Computed values

S2 Se1 Sr3 (P-3m1, trigonal); PET-OMAD-S (machine-learned potential) (remark: without LO-TO splitting); highest zone-center phonon: 253 cm⁻¹
La1 O1 Pb1 (P4/nmm, tetragonal); BEEF-vdW; volume: 25.1 Å³ per atom
Co3 Hf1 Sc2 (P4/mmm, tetragonal); MACE-MPA-0 (machine-learned potential); volume: 15.4 Å³ per atom
Se2 Te2 Ti1 W1 (P3m1, trigonal); HSE06 (remark: doubtful: it includes the strain energy of another functional's geometry); formation energy: -0.63 eV per atom